| Crystal | Method | Remark | Energy of substitutional Sn relative to the lowest-energy Sn configuration there [eV] | Relative energy of the substitutional Sn–vacancy pair on Rh sites, referenced to the most stable Sn state there [eV] | Energy of interstitial or interstitialcy Sn above the most favourable Sn configuration there [eV] |
|---|---|---|---|---|---|
| tin diffusing along a symmetric Σ3 (112)[1-10] tilt boundary in FCC rhodium | RPBE | the same calculation in r2SCAN missed its lab check | 0.00 | 0.95 | 2.38 |